1. YCrWO6 in P312, no. 149: HSE theoretical bandgap 3.81 eV